LiHfIrGe [No. 216] / PBEsol / conduction-band effective mass 0.38 m₀
Ga$_{7}$N$_{3}$As$_{4}$ [No. 146] / r2SCAN / conduction-band effective mass 0.07 m₀